At the PET-MAD-S 1.6+D3(BJ) (machine-learned potential) level, GaClBrI [P2_1/m, monoclinic] shows a softest optical mode frequency at q = 0 (negative if unstable) of 28.59 cm-1.
At the DFT-r2SCAN level, Rb2BiSbO4 [C2, monoclinic] (+3% uniaxial deformation along [100], cell otherwise fixed) shows a softest optical mode frequency at q = 0 (negative if unstable) of 55.98 cm-1, a mean electronic dielectric constant ε_∞ of 3.515 and a directionally averaged long-wavelength refractive index of 1.875.
At the DFT-PBEsol level, In5NP4 [R3m, rhombohedral] (uniaxially strained by +3% along [0001]) shows a softest optical mode frequency at q = 0 (negative if unstable) of 37.30 cm-1.
According to HSE06+D3, TiClI3 [P6_3mc, hexagonal] has a softest optical mode frequency at q = 0 (negative if unstable) of 12.17 cm-1.
At the DFT-PBEsol level, Al5PAsSb3 [Imm2, orthorhombic] (pressurized to 3 GPa) shows a softest optical mode frequency at q = 0 (negative if unstable) of 45.72 cm-1.
At the DFT-HSE06 level, K2SnSTe2 [P3m1, trigonal] shows a softest optical mode frequency at q = 0 (negative if unstable) of 34.91 cm-1.
At the DFT-PBEsol level, InGaAlAs3 [Pmm2, orthorhombic] shows a softest optical mode frequency at q = 0 (negative if unstable) of 44.47 cm-1, an isotropic average of the lattice thermal conductivity tensor at 300 K of 15.56 W/(m·K) and an isotopically pure lattice thermal conductivity κ_pure at 300 K, averaged over x, y and z of 15.62 W/(m·K).
According to GAM, Zn2GeSiN4 [I-4, tetragonal] has a softest optical mode frequency at q = 0 (negative if unstable) of 176.7 cm-1, a mean electronic dielectric constant ε_∞ of 5.295, a directionally averaged long-wavelength refractive index of 2.301 and an extraordinary minus ordinary refractive index of -0.012.